First-principles data

* CuGa (P-3m1): DFT (r2SCAN) density 7.94 g/cm³, cohesive energy 3.43 eV/atom, states at Fermi level 0.263 per eV per atom
* Zn2FeScO5 (P2/m): r2SCAN+U density 4.96 g/cm³, energy above competing phases 15 meV/atom
* ZrTa2C2 (P3m1), no spin: DFT (r2SCAN) density 11.62 g/cm³, cohesive energy 8.04 eV/atom, states at Fermi level 0.36 per eV per atom
* Mo9Ge (R-3m), no spin: DFT (r2SCAN) density 10.05 g/cm³, cohesive energy 5.45 eV/atom, states at Fermi level 0.529 per eV per atom
* Cr5Sn2S6 (P-3m1): DFT (r2SCAN) density 5.00 g/cm³, energy above competing phases 210 meV/atom, cohesive energy 3.81 eV/atom, states at Fermi level 0.37 per eV per atom
* In2SiTe5 (P2221): r2SCAN+rVV10 density 5.33 g/cm³, energy above competing phases 39 meV/atom, cohesive energy 3.11 eV/atom
* In2SnO2 (P3m1): r2SCAN+rVV10 density 6.95 g/cm³, energy above competing phases 90 meV/atom, cohesive energy 4.07 eV/atom, states at Fermi level 0.20 per eV per atom
* Th2BeSi (Amm2): DFT (r2SCAN) density 9.04 g/cm³, energy above competing phases 107 meV/atom, cohesive energy 5.50 eV/atom, states at Fermi level 0.74 per eV per atom
* Th3P4-type Th3Sb4: r2SCAN+rVV10 density 9.35 g/cm³, cohesive energy 5.39 eV/atom
* Nd2CuRhO6 (P21/c): DFT (r2SCAN) density 7.67 g/cm³
* Sr2Sc2B4O11 (P-1): DFT (r2SCAN) density 3.88 g/cm³, energy above competing phases 57 meV/atom, cohesive energy 6.65 eV/atom
* Ho4Ga2AlSi2 (C2/m): DFT (r2SCAN) density 7.60 g/cm³, energy above competing phases 85 meV/atom, states at Fermi level 0.48 per eV per atom